crystal & space group & theory & remark & formation energy [eV/atom] \\
\hline
Ag2GaAlO4 & I-4 & GGA-PBEsol & - & -1.6 \\
Sn2CaS5 & Pmmn & LDA & doubtful: it includes the strain energy of another functional's geometry & -0.8 \\
Cu3InO2 & Ibam & r²SCAN & - & -0.5 \\
Mg4TeS3 & Cm & r²SCAN & - & -1.5 \\